crystal, symmetry, method, result
Au2SnBi, R3m, r2SCAN+rVV10, states at the Fermi level per eV per atom of its element (Au 5d) 0.10; states at the Fermi level per eV per atom of its element (Sn 5s) 0.074; states at the Fermi level per eV per atom of its element (Sn 5p) 0.66; states at the Fermi level per eV per atom of its element (Bi 6s) 0.034; states at the Fermi level per eV per atom of its element (Bi 6p) 0.48
MgMnCu4Ga2, "P4/mmm, #123", r²SCAN, states at the Fermi level per eV per atom of its element (Mn 3d) 0.39; states at the Fermi level per eV per atom of its element (Cu 3d) 0.073; states at the Fermi level per eV per atom of its element (Ga 4s) 0.050; states at the Fermi level per eV per atom of its element (Ga 4p) 0.35
Hf2Ti4Ge3C3, "C2/c, #15", r²SCAN, states at the Fermi level per eV per atom of its element (Hf 5d) 0.47; states at the Fermi level per eV per atom of its element (Ti 3d) 0.71; states at the Fermi level per eV per atom of its element (Ge 4s) 0.019; states at the Fermi level per eV per atom of its element (Ge 4p) 0.21; states at the Fermi level per eV per atom of its element (C 2p) 0.049
Mg8Pd2Pt, C2/m, r²SCAN, states at the Fermi level per eV per atom of its element (Pd 4d) 0.090; states at the Fermi level per eV per atom of its element (Pt 5d) 0.14
FeCoSb4, P2/m, r²SCAN, states at the Fermi level per eV per atom of its element (Fe 3d) 0.63; states at the Fermi level per eV per atom of its element (Co 3d) 0.13; states at the Fermi level per eV per atom of its element (Sb 5s) 0.008; states at the Fermi level per eV per atom of its element (Sb 5p) 0.094
Pb2U3Se8, "C2/m, #12", r2SCAN+rVV10, states at the Fermi level per eV per atom of its element (Pb 6s) 0.002; states at the Fermi level per eV per atom of its element (Pb 6p) 0.023; states at the Fermi level per eV per atom of its element (U 6d) 0.11; states at the Fermi level per eV per atom of its element (U 5f) 1.43; states at the Fermi level per eV per atom of its element (Se 4p) 0.033
La4Ru2Ag3, "C2/c, #15", r²SCAN, states at the Fermi level per eV per atom of its element (La 5d) 0.99; states at the Fermi level per eV per atom of its element (La 4f) 0.090; states at the Fermi level per eV per atom of its element (Ru 4d) 0.44; states at the Fermi level per eV per atom of its element (Ag 4d) 0.046
VMoPt4, "P4/mmm, #123", r²SCAN, states at the Fermi level per eV per atom of its element (V 3d) 1.27; states at the Fermi level per eV per atom of its element (Mo 4d) 0.74; states at the Fermi level per eV per atom of its element (Pt 5d) 0.35
Y4ScIn2, "R-3m, #166", r²SCAN, states at the Fermi level per eV per atom of its element (Y 4d) 0.95; states at the Fermi level per eV per atom of its element (Sc 3d) 1.14; states at the Fermi level per eV per atom of its element (In 5s) 0.006; states at the Fermi level per eV per atom of its element (In 5p) 0.14
CaAg8, "I4/mmm, #139", r²SCAN, states at the Fermi level per eV per atom of its element (Ca 3d) 0.43; states at the Fermi level per eV per atom of its element (Ag 4d) 0.044
Cu5Si, Amm2, r²SCAN, states at the Fermi level per eV per atom of its element (Cu 3d) 0.086; states at the Fermi level per eV per atom of its element (Si 3p) 0.29
La2CuZn16, R3m, r²SCAN, states at the Fermi level per eV per atom of its element (La 5d) 0.90; states at the Fermi level per eV per atom of its element (La 4f) 0.10; states at the Fermi level per eV per atom of its element (Cu 3d) 0.079; states at the Fermi level per eV per atom of its element (Zn 3d) 0.007